Computed values

PbSi3Ge4 (P3m1) by HSE06 → calculated band gap 0.0 eV
LiScSnPbO6 (R3) by r2SCAN+rVV10 → calculated band gap 2.1 eV